Calculations on hexagonal Ca₃Ag₃AsP₂ (P6̄) with DFT (PBEsol) yield a highest zone-center phonon frequency of the computed cell of 260.0 cm⁻¹ and an energy of mixing ΔE_mix (reference states: CaAgAs and CaAgP, both in space group P6̄2m) of 3.667 meV atom⁻¹.

With PET-MAD-S 1.6 (machine-learned potential), we obtain for orthorhombic potassium metatantalate (Amm2) a highest zone-center phonon frequency of the computed cell of 885.2 cm⁻¹.

Calculations on tetragonal Hg₂SeS (P4̄m2) with SevenNet-0 (machine-learned potential) yield a highest zone-center phonon frequency of the computed cell of 236.4 cm⁻¹ and an energy of mixing ΔE_mix (reference states: HgS and HgSe, both in space group F4̄3m) of 3.974 meV atom⁻¹.

Calculations on calcite-type zinc(II) carbonate with DFT (PBEsol) yield a highest zone-center phonon frequency of the computed cell of 1404 cm⁻¹.

With DFT (PBE), we obtain for cubic Al₃GaAs₄ (P4̄3m) a highest zone-center phonon frequency of the computed cell of 363.7 cm⁻¹ and an energy of mixing ΔE_mix (reference states: GaAs and AlAs, both in space group F4̄3m) of 2.131 meV atom⁻¹.

With DFT (PBE), we obtain for cubic Zn₄SeS₃ (P4̄3m) a highest zone-center phonon frequency of the computed cell of 294.8 cm⁻¹ and an energy of mixing ΔE_mix (reference states: ZnS and ZnSe, both in space group F4̄3m) of 7.960 meV atom⁻¹.

Calculations on CaPbZr2O6 (Pmm2) with DFT (PBEsol) yield a highest zone-center phonon frequency of the computed cell of 752.5 cm⁻¹.

Calculations on tetragonal Cd₂TeSe (P4̄m2) with PET-MAD-S 1.6 (machine-learned potential) yield a highest zone-center phonon frequency of the computed cell of 165.5 cm⁻¹ and an energy of mixing ΔE_mix (reference states: CdSe and CdTe, both in space group F4̄3m) of 13.65 meV atom⁻¹.